DFT results

Calculations on EtCpH adsorbed on Al-terminated Ni2Al3(10-11) (EtCpH: 1-ethylcyclopentadiene) with detailed balance with unit sticking on rev-vdW-DF2 (remark: this method missed its lab check on binding energies) yield a log10 of the desorption rate constant in s⁻¹ (200 °C) of -2.1, a log10 of the desorption rate constant in s⁻¹ (300 °C) of 1.6 and a log10 of the desorption rate constant in s⁻¹ (400 °C) of 4.1.

With detailed balance with unit sticking on r2SCAN+rVV10//rev-vdW-DF2, we obtain for CH3CH2CH3 adsorbed on Co/Si-terminated CoSi2(110) (remark: the same calculation in rev-vdW-DF2 missed its lab check on binding energies) a log10 of the desorption rate constant in s⁻¹ (200 °C) of 11.1, a log10 of the desorption rate constant in s⁻¹ (300 °C) of 11.8 and a log10 of the desorption rate constant in s⁻¹ (400 °C) of 12.2.

Calculations on AlHCl2 adsorbed on the Al-terminated NiAl(100) surface with detailed balance with unit sticking on rev-vdW-DF2 (remark: this method missed its lab check on binding energies) yield a log10 of the desorption rate constant in s⁻¹ (200 °C) of -9.8, a log10 of the desorption rate constant in s⁻¹ (300 °C) of -5.2 and a log10 of the desorption rate constant in s⁻¹ (400 °C) of -2.0.